Calculated properties

Ir (Fm3̄m), (111) cleavage through a layer of substitutional La on Ir sites, lanthanum sheet concentration 3.91/nm², equivalent to 1 in every 4 primitive planar cells, neutral supercell, split at an interlayer distance of 2.22 Å by DFT (r2SCAN) (remark: r2SCAN probably overstates the clean faces' magnetism) → rigid separation energy (at a rigid opening of 0.25 Å) 0.386 J/m², rigid separation energy (at a rigid opening of 0.45 Å) 0.958 J/m², rigid separation energy (at a rigid opening of 0.65 Å) 1.550 J/m², rigid separation energy (at a rigid opening of 0.9 Å) 2.200 J/m², rigid separation energy (at a rigid opening of 1.4 Å) 3.090 J/m², rigid separation energy (at a rigid opening of 2.2 Å) 3.718 J/m²
SrO (Fm3̄m), (111) cleavage, interlayer spacing 1.49 Å at the cut, Sr termination on one face and O on the other by DFT (r2SCAN) → rigid separation energy (at a rigid opening of 1.05 Å) 3.110 J/m², rigid separation energy (at a rigid opening of 1.4 Å) 4.509 J/m², rigid separation energy (at a rigid opening of 1.9 Å) 5.900 J/m², rigid separation energy (at a rigid opening of 2.6 Å) 6.837 J/m², rigid separation energy (at a rigid opening of 3.6 Å) 7.400 J/m²
Rh (Fm3̄m), cleavage fracture along a (111) sheet of He_i defects, helium sheet concentration 4.0/nm², equivalent to 1 in every 4 primitive planar cells, neutral supercell, split at an interlayer distance of 2.19 Å by DFT (r2SCAN) (remark: r2SCAN probably overstates the clean faces' magnetism) → rigid separation energy (at a rigid opening of 0.25 Å) 0.219 J/m², rigid separation energy (at a rigid opening of 0.45 Å) 0.539 J/m², rigid separation energy (at a rigid opening of 0.65 Å) 0.872 J/m², rigid separation energy (at a rigid opening of 0.9 Å) 1.246 J/m², rigid separation energy (at a rigid opening of 1.4 Å) 1.784 J/m², rigid separation energy (at a rigid opening of 2.2 Å) 2.207 J/m²
Ru (P6₃/mmc), (0001) cleavage through a layer of substitutional Al on Ru sites, aluminum sheet concentration 7.9/nm², equivalent to 1 in every 2 primitive planar cells, neutral supercell, split at an interlayer distance of 2.13 Å by DFT (r2SCAN) (remark: r2SCAN probably overstates the clean faces' magnetism) → rigid separation energy (at a rigid opening of 2.2 Å) 4.380 J/m², rigid separation energy (rigidly separated, far apart) 4.790 J/m²
TaN (P6̄2m), (101̄0) cleavage, ε phase, cleaved between planes 1.50 Å apart, mixed Ta/N termination on one face and Ta termination on the other by DFT (r2SCAN) (remark: r2SCAN probably overstates the clean faces' magnetism) → rigid separation energy (at a rigid opening of 0.15 Å) 0.271 J/m², rigid separation energy (at a rigid opening of 0.3 Å) 0.916 J/m², rigid separation energy (at a rigid opening of 0.45 Å) 1.735 J/m², rigid separation energy (at a rigid opening of 0.51 Å) 2.080 J/m², rigid separation energy (at a rigid opening of 0.6 Å) 2.597 J/m², rigid separation energy (at a rigid opening of 0.8 Å) 3.680 J/m²
Pt₃Ti (Pm3̄m), (111) cleavage, L12, cleavage-plane spacing 2.26 Å, symmetric Pt/Ti mixed termination by DFT (r2SCAN) → rigid separation energy (at a rigid opening of 0.15 Å) 0.150 J/m², rigid separation energy (at a rigid opening of 0.3 Å) 0.504 J/m², rigid separation energy (at a rigid opening of 0.45 Å) 0.946 J/m², rigid separation energy (at a rigid opening of 0.5 Å) 1.100 J/m², rigid separation energy (at a rigid opening of 0.6 Å) 1.407 J/m², rigid separation energy (at a rigid opening of 0.8 Å) 1.985 J/m²
RhSi (P2₁3), (110) cleavage, B20-type structure, d = 0.44 Å across the cleaved interlayer, both faces ending in Si by DFT (r2SCAN) → rigid separation energy (at a rigid opening of 1.05 Å) 2.478 J/m², rigid separation energy (at a rigid opening of 1.4 Å) 2.966 J/m², rigid separation energy (at a rigid opening of 1.9 Å) 3.278 J/m², rigid separation energy (at a rigid opening of 2.6 Å) 3.469 J/m², rigid separation energy (at a rigid opening of 3.6 Å) 3.590 J/m², rigid separation energy (rigidly separated, far apart) 3.650 J/m²
Si₂N₂O (Cmc2₁), (100) cleavage, sinoite structure, axes c < b < a, cut through an atomic plane whose atoms are shared between the two sides, O-terminated on both by DFT (r2SCAN) (remark: this cut was chosen for its relaxed work, and a flat one may break fewer bonds) → rigid separation energy (at a rigid opening of 1.4 Å) 5.546 J/m², rigid separation energy (at a rigid opening of 1.9 Å) 6.301 J/m², rigid separation energy (at a rigid opening of 2.6 Å) 6.664 J/m², rigid separation energy (at a rigid opening of 3.6 Å) 6.778 J/m², rigid separation energy (rigidly separated, far apart) 6.809 J/m²
NiGe (Pnma), cleavage on the (001) plane, MnP-type structure, axes b < a < c, cut between atomic planes 1.00 Å apart, with Ge outermost on both sides by DFT (r2SCAN) → rigid separation energy (at a rigid opening of 1.4 Å) 2.477 J/m², rigid separation energy (at a rigid opening of 1.9 Å) 2.940 J/m², rigid separation energy (at a rigid opening of 2.6 Å) 3.198 J/m², rigid separation energy (at a rigid opening of 3.6 Å) 3.331 J/m², rigid separation energy (rigidly separated, far apart) 3.382 J/m²
BeTe (F4̄3m), (100) cleavage, interlayer spacing 1.42 Å at the cut, Be termination on one face and Te on the other by DFT (r2SCAN) → rigid separation energy (at a rigid opening of 1.05 Å) 1.746 J/m², rigid separation energy (at a rigid opening of 1.4 Å) 2.467 J/m², rigid separation energy (at a rigid opening of 1.9 Å) 3.129 J/m², rigid separation energy (at a rigid opening of 2.6 Å) 3.438 J/m², rigid separation energy (at a rigid opening of 3.6 Å) 3.571 J/m²
Cu (Fm3̄m), (100) cleavage through a layer of substitutional Ni on Cu sites, nickel sheet concentration 3.92/nm², equivalent to 1 in every 4 primitive planar cells, neutral supercell, split at an interlayer distance of 1.79 Å by DFT (r2SCAN) → rigid separation energy (at a rigid opening of 2.2 Å) 3.409 J/m², rigid separation energy (rigidly separated, far apart) 3.766 J/m²
TiC (Fm3̄m), (210) cleavage, both surfaces Ti–C terminated, initial interplanar distance 0.97 Å at the cleavage plane by DFT (r2SCAN) → rigid separation energy (at a rigid opening of 1.05 Å) 3.781 J/m², rigid separation energy (at a rigid opening of 1.4 Å) 4.804 J/m², rigid separation energy (at a rigid opening of 1.9 Å) 5.735 J/m², rigid separation energy (at a rigid opening of 2.6 Å) 6.361 J/m², rigid separation energy (at a rigid opening of 3.6 Å) 6.655 J/m², rigid separation energy (rigidly separated, far apart) 6.749 J/m²
Ga2O3 (C2/m), cleavage on the (010) plane, β-gallia-type structure, axes b < c < a, β = 104°, cut between atomic planes 1.52 Å apart, with Ga and O outermost on both sides by DFT (r2SCAN) → rigid separation energy (at a rigid opening of 1.4 Å) 3.950 J/m², rigid separation energy (at a rigid opening of 1.9 Å) 4.503 J/m², rigid separation energy (at a rigid opening of 2.6 Å) 4.827 J/m², rigid separation energy (at a rigid opening of 3.6 Å) 4.963 J/m², rigid separation energy (rigidly separated, far apart) 5.013 J/m²
BaTiO₃ (P4mm), (101) cleavage, tetragonal perovskite structure, cleaved between planes 0.05 Å apart, O-terminated on both sides by DFT (r2SCAN) (remark: in r2SCAN the structure is unstable, or nearly so, even before it's strained; may depend on the slab's thickness) → rigid separation energy (rigidly separated, far apart) 4.094 J/m²
GaN (P6₃mc), (101̄0) cleavage through a layer of substitutional In on Ga sites, B4 structure, planar density of indium atoms 1.51/nm², equivalent to 1 in 4 primitive cells of the plane, zero net cell charge, atomic layers 1.84 Å apart at the cleavage plane, each half ending in Ga and N by DFT (r2SCAN) → rigid separation energy (at a rigid opening of 0.25 Å) 0.485 J/m², rigid separation energy (at a rigid opening of 0.45 Å) 1.179 J/m², rigid separation energy (at a rigid opening of 0.65 Å) 1.892 J/m², rigid separation energy (at a rigid opening of 0.9 Å) 2.669 J/m², rigid separation energy (at a rigid opening of 1.4 Å) 3.699 J/m², rigid separation energy (at a rigid opening of 2.2 Å) 4.364 J/m²
CoSi2 (Fm-3m), cleavage through a sheet of Sc on Co sites in the (111) plane, fluorite-type structure, 2.05 Sc per nm² or 1 per 4 primitive cells of the plane, neutral cell, cut between atomic planes 1.53 Å apart, with Si outermost on both sides by DFT (r2SCAN) → rigid separation energy (at a rigid opening of 0.25 Å) 0.356 J/m², rigid separation energy (at a rigid opening of 0.45 Å) 0.890 J/m², rigid separation energy (at a rigid opening of 0.65 Å) 1.426 J/m², rigid separation energy (at a rigid opening of 0.9 Å) 1.982 J/m², rigid separation energy (at a rigid opening of 1.4 Å) 2.609 J/m², rigid separation energy (at a rigid opening of 2.2 Å) 2.887 J/m²
AlSb (F4̄3m), (111) cleavage, interlayer spacing 2.67 Å at the cut, Al termination on one face and Sb on the other by DFT (r2SCAN) (remark: may depend on the slab's thickness) → rigid separation energy (rigidly separated, far apart) 2.217 J/m²
Ti₂AlN (P6₃/mmc), (0001) cleavage, hexagonal MAX phase, split between the Ti and Al planes, 2.24 Å apart by DFT (r2SCAN) (remark: r2SCAN probably overstates the clean faces' magnetism) → rigid separation energy (at a rigid opening of 0.15 Å) 0.106 J/m², rigid separation energy (at a rigid opening of 0.3 Å) 0.372 J/m², rigid separation energy (at a rigid opening of 0.45 Å) 0.738 J/m², rigid separation energy (at a rigid opening of 0.6 Å) 1.153 J/m², rigid separation energy (at a rigid opening of 0.7 Å) 1.442 J/m², rigid separation energy (at a rigid opening of 0.8 Å) 1.731 J/m²
AlN (F4̄3m), (100) cleavage, interlayer spacing 1.09 Å at the cut, N termination on one face and Al on the other by DFT (r2SCAN) → rigid separation energy (at a rigid opening of 0.15 Å) 0.271 J/m², rigid separation energy (at a rigid opening of 0.3 Å) 1.011 J/m², rigid separation energy (at a rigid opening of 0.45 Å) 2.094 J/m², rigid separation energy (at a rigid opening of 0.6 Å) 3.390 J/m², rigid separation energy (at a rigid opening of 0.66 Å) 3.940 J/m², rigid separation energy (at a rigid opening of 0.8 Å) 5.204 J/m²